First-principles data

delta′-NbN in P63/mmc (+1% uniaxial strain along [0001]) was studied in PBEsol, where its average lateral strain equals -0.209 %.
orthorhombic GeTa2Te in No. 44 (-1.5% biaxial strain in the (010) plane) was studied in PBEsol, where its distance from germanium to the furthest atom in its first coordination sphere equals 2.642 Å and its out-of-plane strain normal to (010) equals 1.569 %.
orthorhombic AuPdSn8 in No. 21 was studied in revPBE (remark: doubtful), where its DOS within ~0.2 eV of EF equals 0.437 states/eV per atom.
Within PBEsol, tetragonal O6Pb2SiZr in No. 99 is found to have a harmonic mean of the directional hole effective masses of 0.562 m_0.